Simulation summary

Q: What does HSE06 give for a neutral oxygen-site vacancy (next to 1 Sb) in Na2LiSbO4 (P-6m2, No. 187) (under -1% of biaxial strain in the (0001) plane (on the ordered crystal's own axes), 32-atom cell) (remark: doubtful)?
A: The computed widest band gap in the vicinity of the Fermi level is 0.800 eV.

Task: estimate the PBEsol result for substitutional nitrogen on the oxygen site (site 2 of 3) in HfTi3O8 (Cmmm, No. 65) (12.5% N).
Answer: computed widest band gap in the vicinity of the Fermi level 1.508 eV and computed HOMO-LUMO gap 0.081 eV

Q: What does PBE give for a neutral aluminum-site vacancy (site 1 of 3) in InAl3O6 (R3, No. 146) (40-atom cell)?
A: The computed widest band gap in the vicinity of the Fermi level is 3.446 eV and the computed HOMO-LUMO gap is 0.000 eV.

Task: estimate the HSE06@PBE result for a neutral fluorine-site vacancy (site 1 of 4) in beta-aluminium trifluoride (24-atom cell).
Answer: computed widest band gap in the vicinity of the Fermi level 6.201 eV, computed HOMO-LUMO gap 2.209 eV, M_tot per cell 1 μ_B and largest single-site spin moment (m_max) 0.097 μ_B
In the lab, undoped AlF3 (R-3c) shows a band gap of 11.0 eV (approximate value).

Task: estimate the vdW-DF-cx result for substitutional chlorine on the oxygen site in O3-sodium cobalt oxide (25% Cl) (remark: doubtful: the moment doesn't fit the electron count, so bands are partly filled on this k-mesh).
Answer: computed widest band gap in the vicinity of the Fermi level 0.383 eV and computed HOMO-LUMO gap 0.000 eV

Task: estimate the PBEsol result for a neutral zirconium-site vacancy (site 1 of 2) in Ba4Zr3SnO12 (P4/mmm, No. 123) (40-atom cell).
Answer: computed widest band gap in the vicinity of the Fermi level 2.503 eV and computed HOMO-LUMO gap 0.000 eV

Q: What does HSE06 give for a neutral oxygen-site vacancy (site 8 of 8) in HfTi2VO8 (Pm, No. 6) (24-atom cell) (remark: doubtful)?
A: The computed widest band gap in the vicinity of the Fermi level is 1.633 eV.

Task: estimate the rVV10 result for a neutral Se vacancy in alpha-GeSe (Pnma) (32-atom cell).
Answer: computed widest band gap in the vicinity of the Fermi level 0.567 eV and computed HOMO-LUMO gap 0.567 eV
Measurements on undoped GeSe (orthorhombic, Pnma) find a band gap of 1.16 eV.